Calculated properties

trigonal Ca$_2$YS$_3$ (P$\bar{3}$m1, no. 164) (+3% uniaxial strain along [0001], other dimensions held) was studied in r2SCAN, where its mean distance to the nearest neighbour equals 2.827 Å, its shortest distance from S to its first shell of neighbours equals 2.810 Å and its longest distance from S to its first shell of neighbours equals 2.868 Å. Within MACE-MPA-0 (machine-learned potential), Zr4NiCu (I422) (remark: without LO-TO splitting) is found to have a highest zone-center phonon frequency of 187 cm⁻¹. tetragonal Ta$_3$ZrTi$_2$N$_6$ (P4/mmm, no. 123) was studied in HSE06, where its calculated band gap equals 0.0 eV. Within HSE12s, hexagonal TaAu$_3$ (P$\bar{6}$m2, no. 187) is found to have a calculated band gap of 0.0 eV. Within EAM (force field), ZrPtAl (P63/mmc) is found to have a lowest optical phonon at the zone centre (negative if imaginary) of 28.25 cm⁻¹. monoclinic MoO$_2$I$_2$ (C2/c, no. 15) was studied in vdW-DF-cx, where its volume equals 24 Å³ per atom. rhombohedral ScZnAlO$_4$ (R3m, no. 160) (-3.6% uniaxial strain along [0001]) was studied in r2SCAN, where its energy relative to the unstrained cell equals 10.43 meV/atom and its uniaxial stress, positive in tension equals -8.356 GPa. Within HISS+SOC, tetragonal MgNi$_2$B$_2$ (I4/mmm, no. 139) is found to have a density of states within about 0.2 eV of the Fermi level of 0.380 states/eV per atom. ZrNbMoIr (F-43m) was studied in HSE06, where its volume equals 17 Å³ per atom. Within HSE06, rhombohedral ZrNbC$_2$ (R3m, no. 160) (remark: without LO-TO splitting) is found to have a highest zone-center phonon frequency of 689 cm⁻¹. rhombohedral Na$_4$LiI$_5$ (R$\bar{3}$m, no. 166) was studied in HSE06, where its calculated band gap equals 4.7 eV. Sn2STe3 (Cm) was studied in r²SCAN+D3(BJ) (remark: without LO-TO splitting), where its highest zone-center phonon frequency equals 341 cm⁻¹. triclinic YPSe$_4$ (P$\bar{1}$, no. 2) (at 1.5 GPa) was studied in r²SCAN+rVV10, where its calculated smallest direct gap equals 1.472 eV. rhombohedral V$_2$Se$_3$ (R$\bar{3}$c, no. 167) was studied in r2SCAN (remark: not the ground state; doubtful), where its density equals 6.088 g/cm³, its mean distance to the nearest neighbour equals 2.473 Å, its lattice constant a equals 6.182 Å, its lattice constant c equals 16.75 Å and its mean distance from the Se site to its 4 nearest neighbours equals 2.504 Å. EuLaPt2Zn2 (P-3m1, no. 164) was studied in HSE06, where its formation energy equals -0.9 eV per atom. Within r2SCAN, monoclinic CuAgB$_2$S$_2$Se$_2$ (C2, no. 5) (-0.8% biaxial strain in the (010) plane) is found to have a longest distance from B to its first shell of neighbours of 2.106 Å and a strain normal to the (010) plane of 1.030 %. Within HSE12, hexagonal Fe$_3$GaSn$_2$ (P6/mmm, no. 191) is found to have a calculated band gap of 0.0 eV. Within LDA, trigonal CsTiO$_6$I (P312, no. 149) is found to have a mean electronic relative permittivity of 3.577, a long-wavelength refractive index (mean over directions) of 1.891 and a birefringence (extraordinary less ordinary index) of -0.381. hexagonal TiClI$_3$ (P6$_3$mc, no. 186) (at 6 GPa) was studied in r²SCAN+D3(BJ), where its calculated smallest direct gap equals 1.464 eV. beta-GaS (P63/mmc) (-1.5% uniaxial strain along [0001]) was studied in rev-vdW-DF2, where its calculated band gap equals 1.2 eV. Experiment gives unstrained GaS (P63/mmc) a band gap of 2.5 eV. Within HSE06, hexagonal Y$_3$PtAl$_3$Sn$_2$ (P$\bar{6}$2m, no. 189) is found to have a density of states within about 0.2 eV of the Fermi level of 0.402 states/eV per atom. rhombohedral CuSiSbS (R3m, no. 160) was studied in AM05, where its calculated band gap equals 0.4 eV. Within PBEsol+DMFT, 2H-NbS$_2$ (P6$_3$/mmc, no. 194) is found to have a largest lasting moment of a d shell in the paramagnet of 0.237 μB, a largest instantaneous moment of a d shell of 1.691 μB and a mass enhancement of the quasiparticles of 1.163. TiAlO3 (R-3, no. 148) ((0001) in-plane biaxial strain of -0.5%) was studied in HSE06, where its net magnetic moment equals 0.2 μB per atom. orthorhombic AgCu$_2$Sn (Ama2, no. 40) was studied in HSE06 (remark: doubtful: it includes the strain energy of another functional's geometry), where its formation energy equals 0.0 eV per atom. Mg3Ni4Pd2Sb3 (Imm2) was studied in PBEsol, where its density of states within about 0.4 eV of the Fermi level equals 0.435 states/eV per atom, its shear modulus (Hill average) equals 33.90 GPa, its Young's modulus (Hill average) equals 92.93 GPa, its highest zone-centre vibration of the computed cell equals 281.8 cm⁻¹, its energy of mixing from MgPd2Sb and MgNi2Sb in the Fm-3m structure equals 23.54 meV/atom and its Poisson's ratio (Hill average) equals 0.371. Within PET-OMat-S (machine-learned potential), orthorhombic CrCo$_2$ (Immm, no. 71) is found to have a lowest optical phonon at the zone centre (negative if imaginary) of 162.5 cm⁻¹. Within HSE06, tetragonal Mg$_2$YSi$_2$ (P4/mmm, no. 123) is found to have a volume of 20 Å³ per atom. RbCd2BO3Cl2 (R32) was studied in r²SCAN+D4, where its mean electron effective mass equals 0.53 electron masses. CaSn4S5 (Immm) was studied in HSE06, where its formation energy equals -0.7 eV per atom. Within optPBE-vdW, rhombohedral GaSiS (R$\bar{3}$m, no. 166) is found to have a volume of 22 Å³ per atom. monoclinic Zn$_2$HfO$_4$ (C2/m, no. 12) (+1% biaxial strain in the (010) plane, other dimensions held) was studied in PBEsol, where its lowest optical phonon at the zone centre (negative if imaginary) equals 82.85 cm⁻¹.